Computed values

Within r²SCAN with HSE06 band edges, interstitial O in InGaO3 [R-3] (in the growth that favours it most) is found to have a defect formation energy at mid-gap of 3.42 eV. A Vac_O center in trigonal Ca1 O3 Sr2 [P-3m1, trigonal] (2d position, fractional coordinates 1/3, 2/3, 0.85, growth conditions that best promote this defect) was studied in r²SCAN with HSE06 band edges (remark: further charges may be stable), where its defect formation energy at mid-gap equals -0.45 eV. Within r²SCAN with HSE06 band edges, a Hᵢ center in tetragonal Be1 Li1 P1 [P4/nmm, tetragonal] (under the most favorable growth conditions for the defect) (remark: further charges may be stable) is found to have a defect formation energy at mid-gap of 2.16 eV. A F_O center in triclinic Ag2 As1 O6 V1 [P-1, triclinic] (most favourable growth environment for this defect, position 2i, (x, y, z) = (0.17, 1.0, 0.26)) was studied in r²SCAN with HSE06 band edges, where its defect formation energy at mid-gap equals 0.82 eV. Within r²SCAN+rVV10 with HSE06 band edges, H vacancy in C28H20Br2HgN8O2 [P-1] (site 2i at 0.21 0.16 0.21, in equilibrium with the phases into which the crystal would decompose) is found to have a defect formation energy at mid-gap of 2.13 eV. Within r²SCAN with HSE06 band edges, a Srᵢ center in tetragonal Ge1 O5 Sr3 [P4/ncc, tetragonal] (under the most favorable growth conditions for the defect) (remark: further charges may be stable) is found to have a defect formation energy at mid-gap of 4.03 eV. A Si_Sb center in monoclinic In1 O4 Sb1 [P2₁/c, monoclinic] (under the most favorable growth conditions for the defect) was studied in r²SCAN with HSE06 band edges (remark: further charges may be stable), where its defect formation energy at mid-gap equals 3.11 eV. Within r²SCAN+rVV10 with HSE06 band edges, a Li_Mg center in rhombohedral Ge1 Mg1 Te2 [R-3m, rhombohedral] (under the most favorable growth conditions for the defect) (remark: Its formation energy is below zero at every Fermi level, so either the crystal takes up this defect in bulk, or a competing phase that would limit it isn't listed) is found to have a defect formation energy at mid-gap of -0.52 eV. Within r²SCAN with HSE06 band edges, a La_Ca center in rhombohedral C1 Ca1 N2 [R-3m, rhombohedral] (under the most favorable growth conditions for the defect) (remark: further charges may be stable) is found to have a defect formation energy at mid-gap of 0.05 eV. A Eu_Sr center in rhombohedral Ba2 O6 Sr1 W1 [R-3, rhombohedral] (under the most favorable growth conditions for the defect) was studied in r²SCAN with HSE06 band edges (remark: Its formation energy is below zero at every Fermi level, so either the crystal takes up this defect in bulk, or a competing phase that would limit it isn't listed), where its defect formation energy at mid-gap equals -1.16 eV. Within r²SCAN with HSE06 band edges, a Co_Cu center in orthorhombic Cu1 H3 Na2 [Cmce, orthorhombic] (in equilibrium with the competing phases the host would decompose into) is found to have a defect formation energy at mid-gap of 1.50 eV. Within r²SCAN with HSE06 band edges, a F_Se center in monoclinic Cu6 S8 Se4 Sn3 Zn3 [Cm, monoclinic] (2a (0.22, 0, 0.42), allowed μ_i giving the lowest defect ΔH_f) (remark: further charges may be stable) is found to have a defect formation energy at mid-gap of 1.11 eV. Within r²SCAN with HSE06 band edges, interstitial Se in YSc3Se6 [P21/m] (in the growth that favours it most) (remark: further charges may be stable) is found to have a defect formation energy at mid-gap of 1.77 eV. Within r²SCAN with HSE06 band edges, a Mg_Al center in monoclinic Al1 Ca3 N3 [P2₁/c, monoclinic] (under the most favorable growth conditions for the defect) is found to have a defect formation energy at mid-gap of 0.48 eV. A Vac_O center in orthorhombic N6 O1 P4 [Pnnm, orthorhombic] (in equilibrium with the competing phases the host would decompose into) was studied in r²SCAN with HSE06 band edges (remark: further charges may be stable), where its defect formation energy at mid-gap equals 1.47 eV. Within r²SCAN with HSE06 band edges, a Vac_Ba center in orthorhombic Ba2 Ga1 In1 O5 [Imma, orthorhombic] (under the most favorable growth conditions for the defect) (remark: further charges may be stable) is found to have a defect formation energy at mid-gap of 1.74 eV. An Al_Ge center in orthorhombic Ge1 La1 Se4 Tl1 [Pbca, orthorhombic] (under the most favorable growth conditions for the defect) was studied in r²SCAN+rVV10 with HSE06 band edges, where its defect formation energy at mid-gap equals 0.15 eV. Within r²SCAN with HSE06 band edges, a Sn_As center in orthorhombic As4 Cd2 Si1 [Pnma, orthorhombic] (4c position, (x, y, z) = (0.11, 0.25, 0.43), growth chemical potentials minimizing the defect's E_form) is found to have a defect formation energy at mid-gap of 0.70 eV. Within r²SCAN+rVV10 with HSE06 band edges, a W_S center in 3R-WS₂ [R3m, rhombohedral] (3a (0, 0, 0.42), allowed μ_i giving the lowest defect ΔH_f) (remark: further charges may be stable) is found to have a defect formation energy at mid-gap of 5.05 eV. A Eu_Bi center in tetragonal Bi2 Dy1 I1 O4 [P4/mmm, tetragonal] (under the most favorable growth conditions for the defect) was studied in r²SCAN with HSE06 band edges (remark: further charges may be stable), where its defect formation energy at mid-gap equals 0.38 eV. Within r²SCAN with HSE06 band edges, Li on Cu's site in LiCuCO3 [P21/c] (in the growth that favours it most) is found to have a defect formation energy at mid-gap of 0.43 eV. A La_Ba center in rhombohedral Ba2 C6 Ca1 N6 O6 [R-3, rhombohedral] (in equilibrium with the competing phases the host would decompose into) was studied in r²SCAN with HSE06 band edges (remark: further charges may be stable), where its defect formation energy at mid-gap equals 0.52 eV. A Vac_Al center in alpha-Al₂O₃ (under the most favorable growth conditions for the defect) was studied in r²SCAN with HSE06 band edges (remark: further charges may be stable), where its defect formation energy at mid-gap equals 0.91 eV. Within r²SCAN with HSE06 band edges, a Cuᵢ center in cubic F3 Sc1 [Pm-3m, cubic] (under the most favorable growth conditions for the defect) (remark: further charges may be stable) is found to have a defect formation energy at mid-gap of 1.33 eV. A F_O center in monoclinic As2 O7 Zn2 [C2/c, monoclinic] (Wyckoff site 8f, x = 0.05, y = 0.35, z = 0.44, optimal growth conditions for forming this defect) was studied in r²SCAN with HSE06 band edges, where its defect formation energy at mid-gap equals 0.64 eV. Within r²SCAN with HSE06 band edges, an Oᵢ center in monoclinic Bi2 Ca1 O4 [C2/c, monoclinic] (under the most favorable growth conditions for the defect) is found to have a defect formation energy at mid-gap of 1.52 eV. Within r²SCAN with HSE06 band edges, an Oᵢ center in tetragonal Ag4 O4 Si1 [P4₂/n, tetragonal] (in equilibrium with the competing phases the host would decompose into) is found to have a defect formation energy at mid-gap of 1.25 eV. Within r²SCAN with HSE06 band edges, an Oᵢ center in trigonal Ba3 N8 O6 P6 [P-3, trigonal] (in equilibrium with the competing phases the host would decompose into) is found to have a defect formation energy at mid-gap of 1.97 eV. Within r²SCAN with HSE06 band edges, a Vac_O center in monoclinic Ag2 O3 Se1 [P2₁/c, monoclinic] (Wyckoff position 4e at (0.31, 0.22, 0.81), chemical potentials fixed by the host's decomposition products) (remark: further charges may be stable; From another starting structure this defect rearranged the whole cell, so a lower form exists, its energies are upper limits, and its levels may be wrong) is found to have a defect formation energy at mid-gap of 1.54 eV. An In_Hg center in cinnabar-type HgSe (under the most favorable growth conditions for the defect) was studied in r²SCAN+rVV10 with HSE06 band edges (remark: further charges may be stable), where its defect formation energy at mid-gap equals 0.06 eV. An As_Ge center in monoclinic Ge1 O6 S2 [P2₁/c, monoclinic] (under the most favorable growth conditions for the defect) was studied in r²SCAN with HSE06 band edges, where its defect formation energy at mid-gap equals 1.54 eV. Within r²SCAN with HSE06 band edges, a Vac_As center in monoclinic As3 Sb1 Si2 Zn2 [C2, monoclinic] (4c position, (x, y, z) = (0.25, 0.27, 0.74), growth chemical potentials minimizing the defect's E_form) (remark: further charges may be stable) is found to have a defect formation energy at mid-gap of 2.11 eV.